crystal	system	functional	average Hf-O bond length to the surface before the kick [Å]	bond length d_Br–Hf to the substrate before the impulse [Å]	Hf-Br bond length within the group before the kick [Å]	sum of Bader charges over the group's atoms prior to recoil [e]	net Bader charge of the kicked hafnium atom prior to recoil [e]	average net atomic charge (Bader) per Hf atom bonded to it before the recoil is applied [e]
hydroxylated monoclinic HfO2(001), with 7.6 bridging OH per nm², then modified (OH replaced by Br: 3.8 per nm²)	recoil ejection of HfBr from the surface, kick along the outward normal to the group HfBr as a whole with ligands that it shared with its neighbours, which has 5 Hf-O and 1 Br-Hf bonds to the surface and whose Hf lies 2.60 Å below the highest atom, 1.06 nm² cell at 0 K	DFT-r2SCAN	2.08	2.71	2.76	1.91	2.56	2.53